Task: estimate the r2SCAN+rVV10 result for atomic O adsorbed on bare Ge(100), with buckled dimers (p(2×2)) (coverage 0.78 per nm²) (remark: a bond of the surface opens).
Answer: shortest bond from adsorbate O to surface Ge 1.74 Å